{"compound": "Al(CH₃CH(CH₂)CH₃)2Br/Al₃Ti(110) (Al-terminated)", "method": "RPBE//rev-vdW-DF2", "remark": "the same calculation in rev-vdW-DF2 missed its lab check; some starts fell apart, so it may be short-lived", "ΔE_ads (negative for stable adsorption) [eV]": 0.00, "energy of formation from Al(s), HBr(g), CH₄(g) and H₂(g) [eV]": 5.24}
{"compound": "HNMe2 adsorbed on fluorinated bixbyite In2O3(111), with 3.4 bridging F per nm²", "system": "coverage 0.56 per nm², intact", "method": "ωB97M-V//r²SCAN+rVV10", "remark": "not checked against measurements", "binding energy to the surface (negative if bound) [eV]": -1.60}